| crystal | space group | case | theory | a-axis length [Å] | mean dopant-site bond length (CN = 12) [Å] | change in cell volume per atom [%] |
|---|---|---|---|---|---|---|
| cubic Ag$_{3}$Hg | Pm$\bar{3}$m, cubic | Ga replacing Hg, 1 in every 8 substituted | DFT (r2SCAN) | 4.174 | 2.902 | -0.767 |